First-principles data

Sc2B3N5 (P2_1) was studied in r2SCAN, where its theoretical band gap Eg equals 1.4 eV.
Within r²SCAN+U, Mn2CuLuO4 (P-3m1) is found to have a theoretical band gap Eg of 1.8 eV.
Ruddlesden-Popper Fe2Sr3O6 (I4/mmm) was studied in HSE06, where its theoretical band gap Eg equals 3.3 eV.
Within r²SCAN+U+rVV10, Bi2CoSnO6 (R3) is found to have a theoretical band gap Eg of 2.9 eV.
Within GW (G0W0@r²SCAN), wurtzite boron nitride is found to have a theoretical band gap Eg of 7.3 eV. As measured, BN (hexagonal, P63/mmc) has a band gap of 6.4 eV (approximate).
SrCO3 (P-62c) was studied in DD-RSH-CAM with spin-orbit coupling, where its theoretical band gap Eg equals 8.8 eV.
CoNdGe (P4/nmm) was studied in r2SCAN (remark: 4f levels left out), where its theoretical band gap Eg equals 0.0 eV.
Within HSE06, TiGeO4 (P2/c) is found to have a theoretical band gap Eg of 4.2 eV.